{"formula": "Pd2Cu2Sn", "sg": "C2/m", "case": "(010) surface, slab thickness = 8.0 Å", "xc": "r²SCAN+SOC", "remark": "doubtful: it includes the strain energy of another functional's geometry", "surface energy σ [J/m²]": 1.33}
{"formula": "Pd6CuAl2", "sg": "Fmmm", "case": "(001) surface, 12.1 Å film", "xc": "HSE", "remark": "doubtful: it includes the strain energy of another functional's geometry", "surface energy σ [J/m²]": 1.52}
{"formula": "WPt2", "sg": "Cmcm", "case": "(001) surface, slab thickness = 4.5 Å", "xc": "WC", "remark": "doubtful: it includes the strain energy of another functional's geometry", "surface energy σ [J/m²]": 2.40}
{"formula": "SrZrPdTe3", "sg": "P2_1/m", "case": "(010) surface, slab thickness = 6.2 Å", "xc": "DFT-LDA", "remark": "doubtful: it includes the strain energy of another functional's geometry", "surface energy σ [J/m²]": 0.83}
{"formula": "IrIn2BiO8", "sg": "Cmmm", "case": "(010) surface, slab thickness = 3.5 Å", "xc": "HSE", "remark": "not the ground state", "surface energy σ [J/m²]": 0.71}
{"formula": "MgZrPdZn", "sg": "F-43m", "case": "(110) surface, slab thickness = 9.2 Å", "xc": "PET-OMat-S (machine-learned potential)", "surface energy σ [J/m²]": 1.30}
{"formula": "In4NP2As", "sg": "Cm", "case": "(010) surface, slab thickness = 10.1 Å", "xc": "r²SCAN", "surface energy σ [J/m²]": 0.58}
{"formula": "Sc6IrAs2", "sg": "P-62m", "case": "(10-10) surface, 12.6 Å film", "xc": "HSE12s", "remark": "doubtful: it includes the strain energy of another functional's geometry", "surface energy σ [J/m²]": 0.85}
{"formula": "ordered Rb0.5Na0.5PbAs", "sg": "P3m1", "case": "(11-20) surface, slab thickness = 10.7 Å", "xc": "MS1", "remark": "doubtful: it includes the strain energy of another functional's geometry", "surface energy σ [J/m²]": 0.37}
{"formula": "L11 AuCu", "case": "(11-20) surface, slab thickness = 12.7 Å", "xc": "GGA-PBEsol", "surface energy σ [J/m²]": 1.40}
{"formula": "KAuCdS2", "sg": "P2/c", "case": "(010) surface, slab thickness = 16.0 Å", "xc": "r²SCAN+rVV10", "surface energy σ [J/m²]": 0.64}
{"formula": "VCu2", "sg": "P6/mmm", "case": "(10-10) surface, 14.3 Å film", "xc": "HSE", "remark": "doubtful: it includes the strain energy of another functional's geometry", "surface energy σ [J/m²]": 2.39}
{"formula": "Ga2AlAsSe3", "sg": "Cm", "case": "(010) surface, slab thickness = 9.7 Å", "xc": "GGA-PBEsol", "remark": "doubtful: the cell's symmetry or starting geometry may have kept it from a lower structure", "surface energy σ [J/m²]": 0.50}
{"formula": "MgZrN2", "sg": "I41/amd", "case": "(101) surface, 12.0 Å film", "xc": "r²SCAN", "surface energy σ [J/m²]": 1.64}
{"formula": "NaSmSe2", "sg": "R-3m", "case": "(11-20) surface, 4.2 Å film", "xc": "GGA-PBEsol", "surface energy σ [J/m²]": 0.63}
{"formula": "Ca2PbSnO6", "sg": "P2_1/c", "case": "(010) surface, slab thickness = 11.6 Å", "xc": "HSE", "surface energy σ [J/m²]": 1.17}
{"formula": "CoGa2", "sg": "Cmcm", "case": "(001) surface, 22.4 Å film", "xc": "PET-OMat-S (machine-learned potential)", "surface energy σ [J/m²]": 1.22}
{"formula": "YCuOSe", "sg": "P4/nmm", "case": "(100) surface, slab thickness = 3.8 Å", "xc": "r²SCAN", "surface energy σ [J/m²]": 0.74}
{"formula": "CoPTe", "sg": "P21/c", "case": "(010) surface, 14.4 Å film", "xc": "WC", "remark": "doubtful: it includes the strain energy of another functional's geometry", "surface energy σ [J/m²]": 1.22}
{"formula": "high-pressure orthorhombic FeP4", "case": "(110) surface, slab thickness = 8.9 Å", "xc": "GGA-PBEsol", "surface energy σ [J/m²]": 1.39}
{"formula": "tetragonal MoO2", "case": "(101) surface, slab thickness = 5.2 Å", "xc": "GGA-PBEsol", "surface energy σ [J/m²]": 0.64}
{"formula": "In2PBi", "sg": "I-42d", "case": "(110) surface, 6.7 Å film", "xc": "DFT-LDA", "surface energy σ [J/m²]": 0.58}
{"formula": "K3BiO4", "sg": "P-1", "case": "(100) surface, 12.1 Å film", "xc": "r²SCAN", "remark": "doubtful: it includes the strain energy of another functional's geometry", "surface energy σ [J/m²]": 0.45}
{"formula": "Mg4IrPtIn2", "sg": "P-6m2", "case": "(11-20) surface, slab thickness = 4.6 Å", "xc": "r²SCAN", "surface energy σ [J/m²]": 0.90}
{"formula": "ordered Sc0.25In0.5Al0.25N", "sg": "R3m", "case": "(11-20) surface, slab thickness = 7.9 Å", "xc": "r²SCAN+D3(BJ)-ATM", "surface energy σ [J/m²]": 2.35}
{"formula": "In2SbSe", "sg": "P4/mmm", "case": "(110) surface, slab thickness = 14.8 Å", "xc": "HSE", "remark": "doubtful: it includes the strain energy of another functional's geometry", "surface energy σ [J/m²]": 0.20}
{"formula": "Rh3Si", "sg": "I4/mcm", "case": "(101) surface, slab thickness = 4.3 Å", "xc": "MACE-MPA-0 (machine-learned potential)", "surface energy σ [J/m²]": 1.86}
{"formula": "HfTaSi", "sg": "I4/mmm", "case": "(001) surface, 21.7 Å film", "xc": "MACE-MPA-0 (machine-learned potential)", "surface energy σ [J/m²]": 1.78}
{"formula": "BeZnTe2", "sg": "Cm", "case": "(010) surface, slab thickness = 4.1 Å", "xc": "HSE", "surface energy σ [J/m²]": 0.25}
{"formula": "SrLaCu2As2", "sg": "P-3m1", "case": "(11-20) surface, slab thickness = 8.3 Å", "xc": "r²SCAN+SOC", "remark": "doubtful: it includes the strain energy of another functional's geometry", "surface energy σ [J/m²]": 1.11}
{"formula": "SnGe2SeTe2", "sg": "Cm", "case": "(010) surface, slab thickness = 4.2 Å", "xc": "GGA-PBEsol", "surface energy σ [J/m²]": 0.26}
{"formula": "Hf2Pd2Au", "sg": "Cmcm", "case": "(001) surface, slab thickness = 9.7 Å", "xc": "optB88-vdW", "remark": "doubtful: it includes the strain energy of another functional's geometry", "surface energy σ [J/m²]": 1.80}